Computed values

Formula  Case  Functional  Remark  Barrier to permeation (highest point of the easiest path through the glass, relative to the free gas) [eV]  Barrier to diffusion (highest point of the easiest path through the glass, relative to the lowest site) [eV]
amorphous-phase SiO2  one Cl2 molecule, at one cell's limiting aperture, a ring window of 8 Si and 8 O atoms, centered 2.08 Å from the closest atom of the undeformed glass, nearest contact Cl–O 2.78 Å  PBE0-D3(BJ) on r2SCAN+rVV10 geometries  not checked against measurements; a learned potential made the glass  1.27  1.64